r2SCAN predicts that GdAgCuI5 in P-1 has a density of 5.37 g/cc, a decomposition energy (negative if stable) of 24 meV/atom and a cohesive energy (E_coh) of 3.05 eV/atom.